Cr$_2$C(11-20) slab [R-3m], film thickness 5.5 Å by HSE03 => near-Fermi-level density of states (DOS, window half-width ≈ 0.2 eV) 0.676 states/eV per atom
CrTa$_8$(110) slab [I4/mmm], film thickness 6.9 Å by GGA-PBEsol => near-Fermi-level density of states (DOS, window half-width ≈ 0.2 eV) 1.294 states/eV per atom